DFT results

Crystal  Space group  Functional  Bulk modulus [GPa]
RhAsTe  No. 29  DFT (PBEsol)  136
Ga$_{3}$Rh$_{2}$CuSc$_{3}$  No. 189  PET-OMAD-S (machine-learned potential)  109
CdYAuGa  F-43m  HSE06 hybrid DFT  80
CuHf  No. 51  DFT (PBEsol)  138
PtTa  No. 129  DFT (PBEsol)  255
YLa$_{5}$O$_{9}$  No. 157  SevenNet-0 (machine-learned potential)  106
HgNaRb$_{2}$F$_{6}$  No. 225  DFT (PBEsol)  38
Ba2AuO2Br  R-3m  DFT (PBEsol)  46
CuScMg$_{2}$  No. 216  MACE-MPA-0 (machine-learned potential)  56
YRuSi  P4/nmm  DFT (PBEsol)  113
SnZnSeO$_{6}$  No. 149  DFT (PBEsol)  137
WHfB$_{2}$  No. 38  DFT (PBEsol)  276
SrCo3Ga2  P6/mmm  DFT (PBEsol)  117
Zn$_{3}$BeS$_{4}$  No. 215  DFT (PBEsol)  83
Mg$_{3}$BeSeTe$_{3}$  No. 156  DFT (PBEsol)  42
WAu5  Cmmm  DFT (PBEsol)  196
yttrium orthoniobate (YNbO$_{4}$)  No. 36  HSE06 hybrid DFT  112
SnCdAg$_{2}$STe$_{3}$  No. 8  DFT (PBEsol)  47
CuCdSi  No. 216  SevenNet-l3i5 (machine-learned potential)  72
Zn$_{4}$BeS$_{5}$  No. 160  DFT (PBEsol)  82
Ta$_{3}$NbTi$_{2}$N$_{6}$  No. 146  PET-OMat-S (machine-learned potential)  287
Tl3BiSe4  I4/mmm  DFT (PBEsol)  48
Sn2PbSi  P3m1  HSE06 hybrid DFT  46
ordered CdBr$_{2.5}$Cl$_{0.5}$  No. 5  DFT (PBEsol)  3
AlAuScLi  No. 216  MACE-MPA-0 (machine-learned potential)  87
ordered PbS$_{0.5}$Se$_{0.5}$  No. 166  r2SCAN meta-GGA  55
AuNbTiMn  No. 99  PET-OMat-S (machine-learned potential)  135
W$_{5}$MoNb$_{4}$Al$_{2}$  No. 8  DFT (PBEsol)  228
Zn5S4Se  R3m  SevenNet-l3i5 (machine-learned potential)  68
PdPtIn2  Fm-3m  BEEF-vdW  112
Ga$_{2}$CdTi  No. 123  DFT (PBEsol)  105
SnPb$_{5}$S$_{5}$Se  No. 156  DFT (PBEsol)  58